DFT results

| Crystal | Space group | Functional | Result |
|---|---|---|---|
| TaNiAgAl | F-43m | SevenNet-0 (machine-learned potential) | min. optical phonon freq. at Γ (imag. as negative) 122.9 cm^-1 |
| ScAl2BN4 | R3m | hybrid DFT (HSE06) | average volume per atom 10 Å³ per atom |